First-principles data

GeMn2Se4 (I-42m) was studied in r2SCAN+rVV10, where its conduction-band density-of-states effective mass equals 0.89 mₑ, its conduction band effective density of states Nc at room temperature equals 2.1e+19 cm⁻³, its energy difference from the first conduction band to the next with the same spin equals 1.06 eV, its hole effective mass mh* equals 3.2 mₑ, its valence-band density-of-states effective mass equals 7.3 mₑ and its effective density of states in the valence band at room temperature equals 4.9e+20 cm⁻³.